Q: What does r²SCAN on HSE06 geometries give for substitutional W on the Hf site (WHf) in ferroelectric orthorhombic HfO2 (charge -1, spin 3/2, about C1 symmetry, nucleus: Hf with 7 O at 2.05 to 2.22 Å, 3.4 Å from the atom with the most spin) (remark: hardly checked against measurements for such a metal; the electron may be partly the host's own; the isotropic part lacks core polarization)?
A: The isotropic ¹⁷⁷Hf hyperfine coupling a is 9.10 MHz and the axial ¹⁷⁷Hf hyperfine coupling b (A∥ = a + 2b) is -0.21 MHz.